[r²SCAN on HSE06 geometries] elemental silicon, Ti interstitial, charge +2, spin 1, about C3v symmetry, nucleus: Si with 4 Si at 2.35 to 2.42 Å and 1 Ti at 2.81 Å, 2.81 Å from the atom with the most spin, mean of 3 alike (remark: the isotropic part lacks core polarization): isotropic part of the ²⁹Si hyperfine tensor = -5.83 MHz, b(²⁹Si) (A∥ = a + 2b) = -5.57 MHz
[r²SCAN on HSE06 geometries] zinc-blende Si0.5Ge0.5, B interstitial, an ordered alloy, charge 0, spin 1/2, about Cs symmetry, nucleus: Si with 1 B at 1.95 Å and 3 Ge at 2.38 to 2.45 Å, 3.31 Å from the atom with the most spin (remark: this charge is never the stable one; the isotropic part lacks core polarization): isotropic part of the ²⁹Si hyperfine tensor = -74.7 MHz, b(²⁹Si) (A∥ = a + 2b) = -2.02 MHz
[DD-PBE0 on HSE06 geometries] alpha-quartz silicon(IV) oxide, H–vacancy complex (H_i–V_Si), charge +1, spin 1, about C1 symmetry, nucleus: Si with 4 O at 1.58 to 1.69 Å, 3.9 Å from the atom with the most spin (remark: the isotropic part lacks core polarization): isotropic part of the ²⁹Si hyperfine tensor = -0.02 MHz, b(²⁹Si) (A∥ = a + 2b) = -0.31 MHz
[DD-PBE0 on HSE06 geometries] 3C-SiC (F-43m), interstitial C, 3C polytype, charge 0, spin 1, about D2d symmetry, nucleus: Si with 4 C at 1.88 to 1.90 Å, 3.05 Å from the atom with the most spin, mean of 4 alike (remark: the isotropic part lacks core polarization): isotropic part of the ²⁹Si hyperfine tensor = -4.37 MHz, b(²⁹Si) (A∥ = a + 2b) = -0.39 MHz
[r²SCAN on HSE06 geometries] sinoite (disilicon dinitride oxide), H–F complex (H_i–F_O), charge -1, spin 1/2, about Cs symmetry, nucleus: Si with 1 O at 1.64 Å and 3 N at 1.72 to 1.73 Å, 3.07 Å from the atom with the most spin, mean of 2 alike (remark: this charge is never the stable one; the isotropic part lacks core polarization): isotropic part of the ²⁹Si hyperfine tensor = -23.8 MHz, b(²⁹Si) (A∥ = a + 2b) = -1.40 MHz
[HSE06] β-Si3N4 (P63/m), C on Si's site, charge -3, spin 1/2, about C1 symmetry, nucleus: Si with 4 N at 1.71 to 1.74 Å, 2.53 Å from the atom with the most spin (remark: this charge is never the stable one; the isotropic part lacks core polarization): isotropic part of the ²⁹Si hyperfine tensor = -59.7 MHz, b(²⁹Si) (A∥ = a + 2b) = -3.64 MHz
[DD-PBE0 on HSE06 geometries] monoclinic hafnium(IV) oxide (P21/c, No. 14), O–Si complex (O_i–Si_Hf), charge -1, spin 1/2, about C1 symmetry, nucleus: Si with 4 O at 1.63 to 1.66 Å, part of the defect, 3.09 Å from the atom with the most spin (remark: this charge is never the stable one; the isotropic part lacks core polarization): isotropic part of the ²⁹Si hyperfine tensor = 6.16 MHz, b(²⁹Si) (A∥ = a + 2b) = -2.34 MHz